Q: What does r2SCAN meta-GGA give for Zr substituting for Y (next to 3 Bi, 2 Ga and 10 Y) in Y10Ga3Bi3 (P-62m) (1 in 20)?
A: The substitution energy is 0.92 eV.

Task: estimate the DFT (PBEsol) result for a sulfur dopant on a tellurium site in La3Te4 (I-43d) (1 of 16 replaced).
Answer: substitution energy -0.62 eV

Q: What does DFT (PBEsol) give for a tin dopant on an aluminum site in H6AlO4I (C2/c) (1 of 4 replaced)?
A: The substitution energy is 5.53 eV.

Task: estimate the HSE06 hybrid DFT result for Ti substituting for Mo (next to 4 Mo, 2 Ta and 2 W) in Ta2W3Mo3 (Pmm2) (1 in 12).
Answer: substitution energy 0.05 eV

Q: What does PET-OMat-S (machine-learned potential) give for a selenium dopant on a phosphorus site in BaScP2O8 (P-3m1) (1 of 6 replaced)?
A: The substitution energy is 4.85 eV.

Q: What does r2SCAN+D3(BJ) give for Na substituting for K (next to 3 Bi and 6 K) in RbK2Bi (P-6m2) (1 in 12)?
A: The substitution energy is 0.03 eV.

Q: What does r2SCAN meta-GGA give for a copper dopant on a rhodium site in ZrRhAu (I4mm) (1 of 9 replaced)?
A: The substitution energy is 0.34 eV.

Q: What does r2SCAN meta-GGA give for a cadmium dopant on an indium site in Mg4Pt2InAl (P-6m2) (1 of 4 replaced)?
A: The substitution energy is 0.63 eV.

Q: What does PET-MAD-S 1.6 (machine-learned potential) give for a bismuth dopant on a tin site in BaAu2SnS4 (C2221) (1 of 4 replaced)?
A: The substitution energy is 1.11 eV.

Task: estimate the DFT (PBEsol) result for a gallium dopant on a carbon site in CN (Pnnm) (1 of 32 replaced).
Answer: substitution energy 4.43 eV

Task: estimate the r2SCAN+SOC result for an arsenic dopant on a germanium site (site 1 of 2) in SrMgRh2Ge2 (P4mm) (1 of 8 replaced).
Answer: substitution energy -0.23 eV

Q: What does HSE06 hybrid DFT give for a lanthanum dopant on an yttrium site (site 3 of 3) in Mg4Y5Ag (P4/mmm) (1 of 20 replaced) (remark: doubtful: it includes the strain energy of another functional's geometry)?
A: The substitution energy is 0.10 eV.

Q: What does optB86b-vdW give for a thallium dopant on an indium site in CrVO4-type indium phosphate (1 of 6 replaced) (remark: doubtful: it includes the strain energy of another functional's geometry)?
A: The substitution energy is 2.63 eV.

Task: estimate the r2SCAN meta-GGA result for a bismuth dopant on a silver site (site 2 of 2) in Ag3PSe4 (Pmn21) (1 of 12 replaced).
Answer: substitution energy 0.64 eV

Q: What does HSE06 hybrid DFT give for a nitrogen dopant on an oxygen site (site 3 of 3) in Na3InP2O8 (C2/m) (1 of 24 replaced)?
A: The substitution energy is 5.10 eV.

Q: What does SevenNet-l3i5 (machine-learned potential) give for a cadmium dopant on an indium site (4-fold site) in Sr2Pd2In3 (C2/m) (1 of 12 replaced)?
A: The substitution energy is 0.23 eV.

Task: estimate the MACE-MPA-0 (machine-learned potential) result for a tin dopant on a bismuth site in Ca4BiTe2I (I4/mmm) (1 of 4 replaced).
Answer: substitution energy 1.00 eV

Task: estimate the HSE06 hybrid DFT result for Be substituting for Cd in CdCN2 (R-3m) (1 in 13) (remark: doubtful: it includes the strain energy of another functional's geometry).
Answer: substitution energy -1.18 eV

Q: What does HSE06+D3(BJ) give for Ir substituting for V (4-fold site) in beta-V2O5 (P21/m) (1 in 8) (remark: doubtful: it includes the strain energy of another functional's geometry)?
A: The substitution energy is 7.27 eV.

Q: What does TM give for a bismuth dopant on a tin site in Mg3RuPd2Sn3 (P-62m) (1 of 9 replaced) (remark: doubtful: it includes the strain energy of another functional's geometry)?
A: The substitution energy is 0.81 eV.

Q: What does r2SCAN meta-GGA give for Zn substituting for Co (site 2 of 2) in Co3Ni (I4/mmm) (1 in 24)?
A: The substitution energy is 0.17 eV.

Q: What does r2SCAN meta-GGA give for a copper dopant on a palladium site (5-fold site) in Y2Pd3ZnSi4 (P-4m2) (1 of 12 replaced)?
A: The substitution energy is 0.92 eV.

Task: estimate the PET-MAD-S 1.6 (machine-learned potential) result for a titanium dopant on a zirconium site in Sc2ZrN3 (P-3m1) (1 of 4 replaced).
Answer: substitution energy 0.22 eV

Q: What does r2SCAN+rVV10+SOC give for In substituting for Cd in CdHg3STe3 (R3m) (1 in 4) (remark: doubtful: it includes the strain energy of another functional's geometry)?
A: The substitution energy is 0.55 eV.